First-principles data

With DFT-r2SCAN, we obtain for Se$_{5}$SnZn$_{4}$ (space group Imm2, no. 44) a lowest Γ-point phonon frequency excluding acoustic modes (imaginary reported as negative) of 22.47 cm^-1.

With r²SCAN+rVV10, we obtain for S$_{2}$Se$_{3}$TeTi$_{3}$ (space group P3m1, no. 156) a unit-cell edge length a of 3.529 Å, a unit-cell edge length c of 18.31 Å, a crystal density of 4.811 g/cm^3, an average nearest-neighbor distance of 2.514 Å, a distance from titanium to the closest atom in its first coordination shell of 2.422 Å and a maximum distance from Ti to its first-shell neighbors of 2.768 Å.

With DFT-PBEsol, we obtain for C$_{5}$Si$_{4}$Zr (space group I-4, no. 82) a second-order elastic constant C$_{13}$ of 152.5 GPa, a second-order elastic constant C$_{33}$ of 310.8 GPa, a second-order elastic constant C$_{44}$ of 123.9 GPa, a Poisson's ratio (Hill) of 0.289, a v$_{L}$ (polycrystal) of 9.265 km s⁻¹ and an isotropic aggregate V$_{S}$ of 5.045 km s⁻¹.

With DFT-r2SCAN, we obtain for Cd$_{2}$La (space group P6/mmm, no. 191) a D(E) averaged from about 0.4 eV below to about 0.4 eV above E$_{F}$ of 0.724 states/eV per atom.

Calculations on ordered ZnS$_{0.25}$Se$_{0.25}$Te$_{0.5}$ (space group Cm, no. 8) (-3% [010] uniaxial strain) with Stillinger-Weber (force field) yield a mean atomic volume of 25 Å³ per atom.

Calculations on ordered In$_{0.5}$Al$_{0.5}$P$_{0.75}$As$_{0.25}$ (space group P-4m2, no. 115) with DFT-HSE06 yield a mean atomic volume of 24 Å³ per atom.

Calculations on ordered Ba$_{0.5}$Sr$_{2.5}$NiO$_{4}$ (space group C2, no. 5) with DFT-r2SCAN (remark: doubtful) yield a m$_{e}$* of 2.68 m₀.

Calculations on Cl$_{6}$LaRb$_{3}$ (space group C2/m, no. 12) with DD-RSH-CAM yield a computed E$_{g}$ of 8.8 eV.

With GFN1-xTB (tight binding), we obtain for beta-W (+1% [110] uniaxial strain) a lowest Γ-point phonon frequency excluding acoustic modes (imaginary reported as negative) of 43.32 cm^-1.

With PET-MAD-S 1.6 (machine-learned potential), we obtain for ordered K$_{1.5}$Na$_{0.5}$N$_{2}$Br (space group Cm, no. 8) a lowest Γ-point phonon frequency excluding acoustic modes (imaginary reported as negative) of 53.06 cm^-1.

With PET-OMat-S (machine-learned potential), we obtain for MoTi$_{3}$ (space group Amm2, no. 38) (remark: without LO-TO splitting) a highest optical phonon frequency at Γ of 211 cm^-1.

With DFT-HSE06, we obtain for Co$_{2}$NiSi$_{3}$ (space group C2/m, no. 12) a D(E) averaged from about 0.2 eV below to about 0.2 eV above E$_{F}$ of 0.323 states/eV per atom.

With PET-OMat-S (machine-learned potential), we obtain for Ag$_{2}$In$_{2}$SSe$_{4}$Zn (space group Cm, no. 8) a formation energy per atom of -0.5 eV per atom.

With DFT-r2SCAN, we obtain for CoMoTiV (space group Imm2, no. 44) a unit-cell edge length a of 4.239 Å, a b lattice parameter of 4.242 Å, a unit-cell edge length c of 5.997 Å, a crystal density of 7.814 g/cm^3, an average nearest-neighbor distance of 2.596 Å and an average bond length from Mo to its 8 closest atoms of 2.597 Å.

With PET-OMAD-S (machine-learned potential), we obtain for ordered Mg$_{0.5}$Cd$_{0.5}$PtIn (space group P-4m2, no. 115) (biaxially strained by +2% in the (001) plane) (remark: without LO-TO splitting) a highest optical phonon frequency at Γ of 244 cm^-1.

Calculations on MoS$_{4}$Sn (space group I-4, no. 82) with DFT-PBEsol (remark: doubtful: the gap is so narrow that the bands may be inverted) yield a m$_{e}$* of 0.46 m₀.